Hg4Se3S (P-43m) | PBEsol | volume 28.1 Å^3/atom
IrCoSi (Pm) | PBEsol | average of the 13 shortest interatomic distances from the Ir site 2.640 Å
ZrSe2 (P4_2/nmc) | PET-MAD-S 1.6 (machine-learned potential) | frequency of the lowest Γ-point optical mode (negative values denote imaginary frequencies) -47.68 cm-1
TaScSr2O6 (C2/c), biaxially strained by +0.5% in the (001) plane | MACE-MPA-0 (machine-learned potential) | energy relative to the unstrained structure 0.531 meV/atom | mean in-plane stress σ_∥ (positive = tensile) 1.258 GPa
ordered In0.5Ga1.5O3 (R3), biaxially strained by +1.5% in the (0001) plane | LDA | volume 10.3 Å^3/atom
Ge2HfZrO6 (P4/mmm) | LDA | calculated electronic band gap 1.31 eV
Ga4S3Se3 (P2/m) | optB86b-vdW (remark: doubtful) | D(E) averaged from about 0.2 eV below to about 0.2 eV above E_F 0.142 states/eV per atom
monoclinic NaOH, -1.6% uniaxial deformation along [001] | PBE | calculated electronic band gap 2.91 eV
Mn3Pt3Fe2 (P4mm) | PBEsol (remark: doubtful) | formation enthalpy -0.09 eV per atom
LiGeNO (Pca2_1) | PBEsol | electron band mass 0.39 m_e
TaO2, sheet | PBEsol | D(E) averaged from about 0.2 eV below to about 0.2 eV above E_F 0.879 states/eV per atom
ordered Ta0.5Nb0.5Ga3 (P4/mmm), biaxially strained by +1.5% in the (001) plane | PET-OMat-S (machine-learned potential) | energy relative to the unstrained structure 6.566 meV/atom | mean in-plane stress σ_∥ (positive = tensile) 4.136 GPa